First-principles data

We ran PBEsol on V3Ru (space group Pm-3n, no. 223) (remark: without LO-TO splitting) and found that its highest zone-center phonon is 348 cm-1.